Computed values

Task: estimate the r2SCAN-D4//ωB97X-D3(BJ) result for gaseous CH4 (name: methane).
Answer: adiabatic ionisation energy 12.32 eV

Q: What does r2SCAN-D4//ωB97X-D3(BJ) give for gaseous WMe3 (name: trimethyltungsten) (remark: not checked against measurements; a ground state's spin is unsure)?
A: The adiabatic ionisation energy is 6.82 eV.

Task: estimate the r2SCAN-D4//ωB97X-D3(BJ) result for gaseous CH2CN (name: cyanomethyl radical).
Answer: adiabatic ionisation energy 10.45 eV

Task: estimate the CCSD(T)//ωB97X-D3(BJ) result for gaseous BF2(NH3) (name: amminedifluoroboron) (remark: not checked against measurements; a structure keeps a stray imaginary mode).
Answer: adiabatic ionisation energy 5.32 eV

Q: What does r2SCAN-D4//ωB97X-D3(BJ) give for gaseous CuO (name: copper monoxide)?
A: The adiabatic ionisation energy is 9.33 eV.

Q: What does r2SCAN-D4//ωB97X-D3(BJ) give for gaseous CFCl2Br (name: bromodichlorofluoromethane) (remark: not checked against measurements)?
A: The IE_ad (cation made up of loosely associated fragments) is 10.37 eV, the adiabatic electron affinity EA_ad is 1.50 eV and the anion vertical detachment energy is 2.84 eV.

Task: estimate the CCSD(T)//ωB97X-D3(BJ) result for gaseous MoH2Cl2 (name: dichlorodihydridomolybdenum) (remark: not checked against measurements; a ground state's spin is unsure).
Answer: AIE (cation rearranges) 8.75 eV

Q: What does CCSD(T)//ωB97X-D3(BJ) give for gaseous ZrClBr3 (name: tribromochlorozirconium) (remark: not checked against measurements)?
A: The adiabatic ionisation energy is 10.50 eV, the VEA is 1.21 eV, the adiabatic electron affinity EA_ad is 1.73 eV and the anion vertical detachment energy is 2.15 eV.

Q: What does ωB97M-V//ωB97X-D3(BJ) give for gaseous Sn(allyl)Me2 (name: (allyl)dimethyltin) (remark: not checked against measurements)?
A: The adiabatic ionisation energy is 6.09 eV.

Task: estimate the r2SCAN-D4//ωB97X-D3(BJ) result for gaseous Co(CO)3(NO) (name: tricarbonyl(nitrosyl)cobalt) (remark: not checked against measurements).
Answer: adiabatic ionisation energy 8.75 eV, VEA 0.70 eV, adiabatic electron affinity EA_ad 1.45 eV and anion vertical detachment energy 2.11 eV

Q: What does PBE0-D3(BJ)//ωB97X-D3(BJ) give for gaseous AuCl3 (name: gold trichloride) (remark: not checked against measurements)?
A: The AIE (cation rearranges) is 9.96 eV, the VEA is 4.09 eV, the adiabatic electron affinity EA_ad is 4.45 eV and the anion vertical detachment energy is 4.74 eV.

Q: What does B2GP-PLYP-D3(BJ)//ωB97X-D3(BJ) give for gaseous Mn(CO)5 (name: pentacarbonylmanganese) (remark: this method's mean absolute error is over its lab check's limit)?
A: The adiabatic ionisation energy is 8.49 eV.